Computed values

* AgCN (No. 160): r2SCAN+D4 magnetization M 0.00 Bohr magnetons per atom
* K2ZnSbCl (P63/mmc): HSE06 magnetization M 0.00 Bohr magnetons per atom
* CuZn5 (Cmmm): r2SCAN magnetization M 0.00 Bohr magnetons per atom
* beta-B2O3 (Cmc21): r2SCAN+rVV10 magnetization M 0.00 Bohr magnetons per atom
* NaAlMo2O8 (C2/c): r2SCAN magnetization M 0.00 Bohr magnetons per atom
* Br5Cl (No. 5): r2SCAN+D4 magnetization M 0.00 Bohr magnetons per atom
* AcPt4Bi (F-43m): r2SCAN+rVV10 magnetization M 0.00 Bohr magnetons per atom
* SrBi2O6 (P-31m): r2SCAN magnetization M 0.00 Bohr magnetons per atom